Computed values

compound; system; functional; remark; result
bare Cu(111); "reaction HfCl4 → HfCl3* + Cl* at a full inhibitor layer of pinacolborane (bound by HBpin → BC6H12O2* + ½ H2; 2.7 per nm²), less one molecule per cell,, 1.48 nm² cell"; optB88-vdW//r2SCAN+rVV10; "not checked against measurements; the inhibitors move aside, over an unknown barrier"; final-state energy with products adsorbed, relative to reactants at infinite separation -1.54 eV
W(110) (clean surface); "reaction Ru(tmm)(CO)3 → C7H5O3Ru* + H* (by C-H scission; Ru(tmm)(CO)3 = tricarbonyl(trimethylenemethane)ruthenium) at a full inhibitor layer of butanethiol (bound by BuSH → C4H9S* + ½ H2; 6.1 per nm²), 1.48 nm² supercell, gas pressure 10 Pa"; transition-state theory on optB88-vdW//r2SCAN+rVV10; "not checked against measurements; a structure isn't fully relaxed; from a constrained structure, not a true saddle; with estimated vibrations"; "activation energy for reaction out of the adsorbed state from the Arrhenius equation at 250 °C 4.66 eV; log10 of the rate constant from the adsorbed state in s⁻¹ at 250 °C -34.6; log10 of the reactive uptake coefficient at 250 °C -49.2"